Computed values

| Formula | Space group | Functional | Remark | Energy of mixing from CeO2 and ZrO2 in the Fm-3m structure [meV/atom] |
|---|---|---|---|---|
| CeZr3O8 | Pm-3m | DFT (PBE) | doubtful: the cell and its end members may not have kept one structure | 33.47 |